Calculated properties

formula & space group & case & theory & total energy minus that of the P-6m2 configuration in which 0% of pairs are unlike [meV atom⁻¹] \\
\hline
WMoSe4 & Amm2, orthorhombic & - & SevenNet-0+D3(BJ) (machine-learned potential) & 1.235 \\
Cs2AgAuS2 & P-6m2, hexagonal & ordered, space group P-6m2, 50% unlike pairs & PET-MAD-S 1.6 (machine-learned potential) & 1.720 \\